Simulation summary

Mg2NF in I41/amd, interstitial Mg, in the growth that favours it most by r2SCAN with HSE06 band edges (remark: further charges may be stable) -> defect formation energy at mid-gap 3.39 eV
Y4Hf3O12 in P-1, Cl on O's site, site 2i at 0.48 0.12 0.41, in the growth that favours it most by r2SCAN with HSE06 band edges -> defect formation energy at mid-gap 0.81 eV